First-principles data

| Compound | Symmetry | Case | Theory | Nearest-neighbor distance of Si at the dislocation core, charge state -1 [Å] | Löwdin Q(Si), core site, charge state -1 [e] | Lowest-energy site to core center distance (q = -1) [Å] | Excess Voronoi cell volume in the defect-free core at its preferred segregation site (charge state -1) [%] |
|---|---|---|---|---|---|---|---|
| GaSb | F-43m | Si on Sb's site at the Sb core of the 90° Shockley partial, Burgers vector 1/6⟨112⟩, line along ⟨110⟩, glide plane (111), core structure: glide set, with the double-period reconstruction, one defect per 17.3 Å of line | r2SCAN | 2.40 | 0.02 | 1.3 | 5.1 |